At the HSE06 level, the C interstitial (C_i) in monoclinic Ga2O3 (charge +1, spin 1/2, about C1 symmetry, nucleus: O with 1 C at 1.40 Å and 2 Ga at 1.93 to 2.10 Å, 1.4 Å from the atom with the most spin) (remark: this charge is never the stable one) shows an isotropic ¹⁷O hyperfine coupling a of -15.8 MHz, an axial ¹⁷O hyperfine coupling b (A∥ = a + 2b) of -14.4 MHz, a net spin on the atom (in its Voronoi cell) of 0.080 electrons, a net s spin on the atom (in its PAW sphere) of 0.002 electrons and a net p spin on the atom (in its PAW sphere) of 0.050 electrons.
At the r2SCAN on r2SCAN+rVV10 geometries level, a surface O atom (bonded to Si, and to Ti of the adsorbate; level with the adsorbate-free surface's top heavy atom) beside the adsorbed product of the step O-H* + TiCl4 → O-TiCl3* + HCl on Si0.5Ge0.5(100) with all dimers as OH–Si–Ge–H, alternating in orientation along the row (areal coverage of 0.82 per square nanometer) (remark: one random arrangement of the alloy; the product may have lower forms) shows a Bader charge of O (ground state) of -1.32 e.
According to PBEsol on HSE06 geometries, the N–Sc complex (N_O–Sc_Hf) in hafnium oxide (HfO2) (#29) (charge +1, spin 1/2, on the O site with 3 Hf at a mean 2.10 Å, about C1 symmetry, nucleus: Hf with 7 O at 2.09 to 2.29 Å, 3.08 Å from the atom with the most spin) (remark: the electron may be partly the host's own; the isotropic part lacks core polarization) has an isotropic ¹⁷⁷Hf hyperfine coupling a of 30.0 MHz and an axial ¹⁷⁷Hf hyperfine coupling b (A∥ = a + 2b) of 3.08 MHz.
At the r2SCAN+rVV10 level, the reaction SiH3* + H* → SiH4(g) (recombinative desorption) at an adatom and the nearest rest atom (N-SiH3 and Al-H) on (2×2) N-adatom reconstruction of AlN(0001) (otherwise H-covered) (in-plane supercell area 1.00 nm²) shows a zero-point correction to the activation barrier of -0.01 eV and a zero-point correction to the reaction energy (to the separated products) of -0.04 eV.
At the r2SCAN level, crystalline BP (F-43m) containing 3.12 S_P impurities per hundred P sites (1.3×10²¹ cm⁻³) (neutral dopants on a regular lattice, r2SCAN cell of the dopant-free crystal, SOC off) (remark: not checked against measurements) shows a band velocity relative to the undoped band's (corrected for the array's band folding, at the Fermi surface) of 0.95, a spectral weight kept by the unfolded band (at the Fermi surface) of 90 %, a share of the band on S (at the Fermi surface) of 5.2 % and a share of the band on the replaced atom before doping (at the Fermi surface) of 1.9 %.
At the r2SCAN+rVV10 level, bare InP(110) following hydrogen adsorption, 10.9 × 10¹⁴ cm⁻² H added (1.47 nm² slab cell) (remark: a rebuilt layer, which a real surface needn't reach) shows a number of broken back bonds in the cell of 4.
At the r2SCAN level, an O atom (bonded to 3 In and 1 Ga; 3.39 Å from the defect) at an O vacancy (charge 0; the missing O was bonded to 1 In and 2 Ga; nearest metals In at 1.6 Å, Ga at 1.7 Å, Ga at 2.2 Å, Zn at 3.4 Å and Zn at 3.5 Å) in amorphous InGaZnO_x (In/Ga/Zn molar ratio 2/1/1) (remark: not checked against measurements; a learned potential made the glass; with the core hole its sign may differ) shows an initial-state O 1s binding-energy shift (relative to its element's mean in the defect-free film) of 0.59 eV and an initial-state O 1s binding-energy shift (relative to the same atom without the defect) of 0.32 eV.
At the r2SCAN+rVV10 level, Pd_2 on unpassivated Si(100) p(2×2) (buckled-dimer reconstruction) (most stable structure located, not reacted with the substrate) (remark: this method missed its lab check; an atom lies within the surface; this method wrongly makes the bulk metal magnetic) shows an energy per atom relative to the bulk metal of 0.10 eV.